polar orthorhombic HfO2 (space group Pca2_1, No. 29), point defect P(O), Wyckoff 4a site, coordinated by 3 Hf and 1 O, mean neighbour distance 2.21 Å by HSE06 => nearest-neighbour distance dNN of P (neighbour: O), charge +7 1.66 Å, Δr(P) from the lattice site, q = +7 1.72 Å, nearest-neighbour distance dNN of P (neighbour: O), charge +3 1.65 Å, Δr(P) from the lattice site, q = +3 1.14 Å, nearest-neighbour distance dNN of P (neighbour: O), charge +1 1.74 Å, Δr(P) from the lattice site, q = +1 0.71 Å
Si2ON2 (space group Cmc2_1, No. 36), point defect P(i) by DD-RSH-CAM => nearest-neighbour distance dNN of P (neighbour: O), charge +3 1.68 Å, nearest-neighbour distance dNN of P (neighbour: O), charge +2 1.72 Å, nearest-neighbour distance dNN of P (neighbour: N), charge +1 1.91 Å, nearest-neighbour distance dNN of P (neighbour: O), charge 0 1.51 Å, nearest-neighbour distance dNN of P (neighbour: O), charge -1 1.55 Å, nearest-neighbour distance dNN of P (neighbour: Si), charge -3 2.28 Å
alpha-BeO, point defect P(i) by DD-RSH-CAM (remark: this charge state isn't settled) => nearest-neighbour distance dNN of P (neighbour: O), charge +5 1.52 Å, nearest-neighbour distance dNN of P (neighbour: O), charge +1 1.64 Å, nearest-neighbour distance dNN of P (neighbour: O), charge 0 1.57 Å, nearest-neighbour distance dNN of P (neighbour: O), charge -1 1.61 Å
cubic SrTiO3 (space group Pm-3m, No. 221), point defect P(O) by HSE06 (remark: this charge state isn't settled) => nearest-neighbour distance dNN of P (neighbour: O), charge +5 1.56 Å, Δr(P) from the lattice site, q = +5 0.88 Å, nearest-neighbour distance dNN of P (neighbour: O), charge +3 1.64 Å, Δr(P) from the lattice site, q = +3 0.73 Å, nearest-neighbour distance dNN of P (neighbour: Ti), charge -1 2.20 Å, Δr(P) from the lattice site, q = -1 0.19 Å
c-In2O3, point defect P(O) by r²SCAN => nearest-neighbour distance dNN of P (neighbour: O), charge +5 1.58 Å, Δr(P) from the lattice site, q = +5 1.50 Å, nearest-neighbour distance dNN of P (neighbour: O), charge +3 1.63 Å, Δr(P) from the lattice site, q = +3 1.78 Å, nearest-neighbour distance dNN of P (neighbour: O), charge +1 1.72 Å, Δr(P) from the lattice site, q = +1 0.96 Å
B-Ta2O5, point defect P(Ta) by r²SCAN (remark: this charge state isn't settled) => nearest-neighbour distance dNN of P (neighbour: O), charge +2 1.51 Å, Δr(P) from the lattice site, q = +2 0.64 Å, nearest-neighbour distance dNN of P (neighbour: O), charge +1 1.50 Å, Δr(P) from the lattice site, q = +1 1.62 Å
ordered Hf0.5Zr0.5O2 (space group P2_1, No. 4), point defect P(Hf), atomically ordered alloy by HSE06 => nearest-neighbour distance dNN of P (neighbour: O), charge +1 1.54 Å, Δr(P) from the lattice site, q = +1 0.70 Å, nearest-neighbour distance dNN of P (neighbour: O), charge -1 1.63 Å, Δr(P) from the lattice site, q = -1 0.60 Å